DFT results

1. monoclinic palladium chloride (PdCl$_2$) (space group C2/m, monoclinic): HSE06 with spin-orbit coupling difference between the direct and fundamental band gaps (HSE06+SOC) 0.48 eV, E$_g$(HSE06) − E$_g$(HSE06+SOC) -0.01 eV
2. tetragonal NbTl$_2$OF$_5$ (space group I4mm, tetragonal): HSE06 with spin-orbit coupling difference between the direct and fundamental band gaps (HSE06+SOC) 0.21 eV, E$_g$(HSE06) − E$_g$(HSE06+SOC) 0.03 eV